r²SCAN+rVV10 gives the etch step *MoOF2 + *F → MoOF3(g) (the Mo is an adatom, and takes F from the terrace) on (110) surface of molybdenum carrying 0.9 F per nm² on the terrace (1.12 nm² cell) an interatomic Mo-F distance in the activated complex (bond made by the reaction) of 2.33 angstrom, a Mo-F distance at the transition state, a bond that the reaction breaks, shorter of two of 2.74 angstrom, a Mo-F distance at the transition state, a bond that the reaction breaks, longer of two of 3.63 angstrom and a lower bound for the TS imaginary mode (magnitude) of 98 cm⁻¹.